{"formula": "Y2Pt2SiTe", "sg": "R3m", "xc": "DFT-PBEsol", "near-Fermi-level density of states (DOS, window half-width ≈ 0.4 eV) [states/eV per atom]": 0.106}
{"formula": "Sb4SSeTe4", "sg": "C2/m", "case": "two-dimensional (2D) nanosheet, layer count 1", "xc": "PBE+D3(BJ)", "ionisation energy [eV]": 4.9}
{"formula": "diamond (C)", "xc": "DFT (LDA)", "theoretical maximum gap around the Fermi energy [eV]": 4.159, "theoretical energy separation between the highest filled and lowest empty states [eV]": 4.159, "expt.": "band gap = 5.4 eV (diamond, 300 K)"}
{"formula": "ScAuSi", "sg": "P-62m", "xc": "PET-OMAD-S (machine-learned potential)", "E_form [eV atom⁻¹]": -0.8}
{"formula": "VSiC2", "sg": "P3m1", "xc": "PET-MAD-S 1.6 (machine-learned potential)", "cell volume per atom [A^3/atom]": 11}
{"formula": "InTe", "sg": "P63/mmc", "case": "Cd substituting for In, under -1.2% of biaxial strain in the (0001) plane, 1 in 16", "xc": "DFT (LDA)", "remark": "doubtful", "cell spin magnetic moment [μB]": 0.407, "largest local spin magnetic moment μ_spin [μB]": 0.028}
{"formula": "CdGePAs", "sg": "R3m", "case": "(11-20) surface, 6.2 Å film", "xc": "DFT-PBE", "E_vac − EF [eV]": 5.0}
{"formula": "KTaO3", "sg": "Pm-3m", "case": "Nb substituting for Ta, 1 in 8", "xc": "DFT-PBEsol", "substitution energy [eV]": 0.6}